{"formula": "monoclinic ScSb₃Se₂Te₄", "sg": "Pm", "case": "two-dimensional crystal, 1-layer", "xc": "r²SCAN+rVV10", "calculated band gap [eV]": 1.0}
{"formula": "(001) triclinic BiPdSb surface", "sg": "P-1", "case": "6.3 Å thin film", "xc": "DFT (PBE)", "calculated band gap [eV]": 0.0}
{"formula": "(001) monoclinic ordered TiGe₀.₅Si₁.₅ surface", "sg": "P2/c", "case": "6.4 Å thin film", "xc": "DFT (r2SCAN)", "calculated band gap [eV]": 0.0}
{"formula": "hcp Rh", "sg": "P63/mmc", "xc": "SCAN", "calculated band gap [eV]": 0.0, "measured": "Rh (Fm-3m): band gap 0 eV (a metal, no gap)"}
{"formula": "monoclinic VNb₄Ta₃C₂N₆", "sg": "Cm", "xc": "r²SCAN+SOC", "calculated band gap [eV]": 0.0}
{"formula": "(010) monoclinic ordered Hf₀.₅Zr₀.₅O₂ surface", "sg": "Pc", "case": "5.0 Å thin film", "xc": "HSE06@PBE", "calculated band gap [eV]": 5.2}
{"formula": "MgZnO2", "sg": "P3m1", "case": "(11-20) surface, 4.9 Å film", "xc": "HSE06@PBE", "calculated band gap [eV]": 3.9, "measured": "Mg0.5Zn0.5O (alloy): band gap 4.5 eV (film)"}
{"formula": "triclinic ordered Al₀.₃₇₅Ga₀.₆₂₅Te₀.₂₅Se₀.₂₅S₀.₅", "sg": "P1", "xc": "HSE06@PBE", "calculated band gap [eV]": 2.0}
{"formula": "(11-20) 4H-ZnS surface", "sg": "P6₃mc", "case": "7.6 Å thin film", "xc": "HSE06@PBE", "calculated band gap [eV]": 3.9, "measured": "bulk ZnS (4H, P63mc): band gap 3.85 eV"}
{"formula": "monoclinic BiSbTe₃", "sg": "C2/m", "xc": "r²SCAN0+D4", "calculated band gap [eV]": 1.0}
{"formula": "(010) orthorhombic TiGeSi surface", "sg": "Fdd2", "case": "8.6 Å thin film", "xc": "DFT (PBEsol)", "calculated band gap [eV]": 0.0}
{"formula": "(11-20) rhombohedral ordered In₀.₅Al₀.₅P surface", "sg": "R3m", "case": "6.0 Å thin film", "xc": "DFT (r2SCAN)", "calculated band gap [eV]": 0.9, "measured": "In0.5Al0.5P (alloy, F-43m): smallest direct gap 2.61 eV (film, 6e+17 carriers per cm³, p-type cladding layer in laser structure, photoreflectance)"}